First-principles data

Cu3TaTe4 (copper tantalum telluride) (P-43m)
functional: HSE
calculated bandgap energy: 1.79 eV

SnF3 (Fm-3m)
functional: r²SCAN
formation energy from the elements: -2.57 eV per atom

Sr7NdAl4Ta4O24 (P-43m)
functional: r²SCAN
remark: 4f moments left out
net magnetic moment μ: 0.00 μ_B/atom

CeGe7O16 (C2)
functional: HSE
formation energy from the elements: -1.85 eV per atom

MnAu3Sn4 (P3m1)
functional: r²SCAN
modulus of rigidity (G): 16 GPa
Young's modulus of elasticity: 45 GPa

K2H2C(CO3) (P-1)
functional: r2SCAN+rVV10
volume: 13.3 Å³ per atom

Mn2ZrF8·6H2O (C2/c)
functional: r2SCAN+U+rVV10
energy barrier for interlayer sliding: 35.94 meV Å⁻²
barrier height for layer gliding (at the higher-barrier gap where there are two): 35.94 meV Å⁻²

PtZnAl4As4 (I-4)
functional: r²SCAN
r2SCAN electronic dielectric constant: 14.34